{"compound": "Ti3W2O12", "space_group": "No. 60", "method": "r²SCANh", "computed Eg [eV]": 3.56}
{"compound": "SrSn2P2", "space_group": "No. 166", "method": "DFT-HSE06", "computed Eg [eV]": 0.00}
{"compound": "Ga2Ti2O7", "space_group": "No. 14", "method": "r²SCANh", "computed Eg [eV]": 4.75}
{"compound": "CuMg(SO4)2", "space_group": "No. 14", "method": "r²SCAN+U", "computed Eg [eV]": 2.31}
{"compound": "AuAlSeS", "space_group": "I212121", "method": "TASK", "computed Eg [eV]": 2.08}
{"compound": "CsNdO2", "space_group": "No. 194", "method": "DFT-HSE06", "remark": "4f levels left out", "computed Eg [eV]": 4.25}
{"compound": "LuFe2Al10", "space_group": "No. 63", "method": "DFT-r2SCAN", "computed Eg [eV]": 0.00}
{"compound": "CaSeO4", "space_group": "I41/a", "method": "G0W0 with spin-orbit coupling", "computed Eg [eV]": 7.04}
{"compound": "ZrGe2O6", "space_group": "P-31m", "method": "DFT-HSE06", "computed Eg [eV]": 5.33}
{"compound": "orthorhombic CdP2", "method": "evGW0", "computed Eg [eV]": 2.24, "experimental value": "CdP2 (phase not stated): band gap = 1.93 eV (approximate)"}
{"compound": "Ag2PbCdTe3S", "space_group": "Cm", "method": "r²SCAN+rVV10", "computed Eg [eV]": 0.00}
{"compound": "Ca5Bi6O8Cl12", "space_group": "No. 71", "method": "DFT-HSE06", "computed Eg [eV]": 4.18}